Calculated properties

| compound | symmetry | case | theory | remark | result |
|---|---|---|---|---|---|
| SiC | P6$_3$mc | 4H, relaxed (pure) shear in the (10-10)[-12-10] system | DFT (PBEsol) | - | true shear stress at a shear strain of 21% 31.0 GPa; true shear stress at a shear strain of 24.5% 32.5 GPa; true shear stress at a shear strain of 28% 32.8 GPa; true shear stress at a shear strain of 31.5% 32.0 GPa |
| AlN | P63mc | ordered alloy with Sc on 1 of 4 Al sites, wurtzite structure, neutral Al3ScN4 cell of symmetry P3m1, Sc fills whole (0001) planes, in shear on (10-10) along [-12-10], other stresses relaxed | DFT (PBEsol) | - | true shear stress at a shear strain of 1.4% 1.36 GPa; true shear stress at a shear strain of 3.5% 3.37 GPa; true shear stress at a shear strain of 7% 6.45 GPa; true shear stress at a shear strain of 10.5% 9.00 GPa; true shear stress at a shear strain of 14% 10.8 GPa; true shear stress at a shear strain of 17.5% 11.8 GPa |
| C | Fd-3m | (111)[11-2] shear at a constant hydrostatic pressure of 8 GPa, other stress components relaxed, stress and strain relative to the hydrostatic state | DFT (PBEsol) | - | true shear stress at a shear strain of 21% 80.9 GPa; true shear stress at a shear strain of 24.5% 87.1 GPa; true shear stress at a shear strain of 28% 91.6 GPa; true shear stress at a shear strain of 31.5% 94.7 GPa; true shear stress at a shear strain of 35% 91.5 GPa |
| Cu | Fm-3m | (111)[11-2] shear at a constant hydrostatic pressure of 8 GPa, other stress components relaxed, stress and strain relative to the hydrostatic state | RPBE | - | true shear stress at a shear strain of 1.4% 0.49 GPa; true shear stress at a shear strain of 3.5% 1.11 GPa; true shear stress at a shear strain of 7% 1.85 GPa; true shear stress at a shear strain of 10.5% 2.24 GPa; true shear stress at a shear strain of 12.2% 2.30 GPa; true shear stress at a shear strain of 14% 2.31 GPa |
| GaN | P6$_3$mc | ordered Al-for-Ga substitution (1 per 4 Ga sites), wurtzite, charge-neutral Ga$_3$AlN$_4$ cell, space group P3m1, Al occupying entire (0001) planes, (10-10)[-12-10] shear with all other stress components relaxed | DFT (PBEsol) | - | true shear stress at a shear strain of 1.4% 1.55 GPa; true shear stress at a shear strain of 3.5% 3.86 GPa; true shear stress at a shear strain of 7% 7.54 GPa; true shear stress at a shear strain of 10.5% 10.9 GPa; true shear stress at a shear strain of 14% 13.8 GPa; true shear stress at a shear strain of 17.5% 16.2 GPa |
| TaN | P-6m2 | WC-type structure, in shear on (10-11) along [-12-10], other stresses relaxed | DFT (r2SCAN) | - | true shear stress at a shear strain of 21% 30.5 GPa |
| NiAl | Pm-3m | under a constant hydrostatic pressure of 8 GPa, in shear on (110) along [001], other stresses relaxed, stress and strain counted from the hydrostatic state | DFT (r2SCAN) | - | true shear stress at a shear strain of 1.4% 2.11 GPa; true shear stress at a shear strain of 3.5% 5.27 GPa; true shear stress at a shear strain of 7% 10.2 GPa; true shear stress at a shear strain of 10.5% 14.5 GPa; true shear stress at a shear strain of 14% 17.9 GPa; true shear stress at a shear strain of 17.5% 20.1 GPa |
| Si | Fd-3m | ordered C-for-Si substitution (1 per 32 Si sites), Si$_{31}$C (I-43m), uncharged cell, pure shear stress on (111) along [11-2], other stresses zero | RPBE | - | true shear stress at a shear strain of 21% 7.11 GPa; true shear stress at a shear strain of 24.5% 7.50 GPa; true shear stress at a shear strain of 28% 7.74 GPa; true shear stress at a shear strain of 31.5% 7.58 GPa; true shear stress at a shear strain of 35% 7.35 GPa |
| CoSi$_2$ | Fm-3m | fluorite, sheared on the (111) plane in the [-1-12] direction, all other stresses relaxed to zero | RPBE | past the first instability in r2SCAN | true shear stress at a shear strain of 14% 5.20 GPa; true shear stress at a shear strain of 17.5% 6.26 GPa; true shear stress at a shear strain of 21% 7.84 GPa; true shear stress at a shear strain of 24.5% 9.85 GPa; true shear stress at a shear strain of 28% 12.1 GPa; true shear stress at a shear strain of 31.5% 14.5 GPa |
| Rh | Fm-3m | pure shear stress on the (111) plane in the [-1-12] direction | DFT (r2SCAN) | - | true shear stress at a shear strain of 21% 20.8 GPa; true shear stress at a shear strain of 24.5% 20.3 GPa |
| GaAs | F-43m | under a constant hydrostatic pressure of 4 GPa, in shear on (111) along [11-2], other stresses relaxed, stress and strain counted from the hydrostatic state | RPBE | - | true shear stress at a shear strain of 1.4% 0.47 GPa; true shear stress at a shear strain of 3.5% 1.13 GPa; true shear stress at a shear strain of 7% 2.12 GPa; true shear stress at a shear strain of 10.5% 2.96 GPa; true shear stress at a shear strain of 14% 3.65 GPa; true shear stress at a shear strain of 17.5% 4.20 GPa |
| TaLiO$_3$ | R3c | LiNbO$_3$-type, (0001)[-1100] shear, other stress components relaxed | DFT (r2SCAN) | past the first instability in r2SCAN | true shear stress at a shear strain of 17.5% 13.7 GPa; true shear stress at a shear strain of 18.4% 13.9 GPa; true shear stress at a shear strain of 19.2% 13.9 GPa; true shear stress at a shear strain of 21% 13.7 GPa; true shear stress at a shear strain of 24.5% 12.9 GPa |
| Al | Fm-3m | (111)[11-2] shear at a constant hydrostatic pressure of 8 GPa, other stress components relaxed, stress and strain relative to the hydrostatic state | RPBE | - | true shear stress at a shear strain of 1.4% 0.57 GPa; true shear stress at a shear strain of 3.5% 1.39 GPa; true shear stress at a shear strain of 7% 2.65 GPa; true shear stress at a shear strain of 10.5% 3.46 GPa; true shear stress at a shear strain of 14% 3.98 GPa |
| Ru | P6$_3$/mmc | pure shear stress on the (10-10) plane in the [0001] direction | DFT (r2SCAN) | - | true shear stress at a shear strain of 14.9% 18.7 GPa; true shear stress at a shear strain of 15.8% 17.1 GPa; true shear stress at a shear strain of 17.5% 11.1 GPa |
| NbLiO$_3$ | R3c | LiNbO$_3$-type, (01-12)[01-1-1] shear, other stress components relaxed | RPBE | - | true shear stress at a shear strain of 1.4% 0.89 GPa; true shear stress at a shear strain of 3.5% 2.22 GPa; true shear stress at a shear strain of 5.2% 3.27 GPa; true shear stress at a shear strain of 6.1% 3.75 GPa; true shear stress at a shear strain of 7% 4.20 GPa; true shear stress at a shear strain of 7.9% 4.56 GPa |
| W | Im-3m | pure shear stress on the (112) plane in the [11-1] direction | DFT (PBEsol) | past the first instability in r2SCAN | true shear stress at a shear strain of 31.5% 26.6 GPa; true shear stress at a shear strain of 35% 27.3 GPa; true shear stress at a shear strain of 38.5% 27.3 GPa; true shear stress at a shear strain of 42% 26.4 GPa |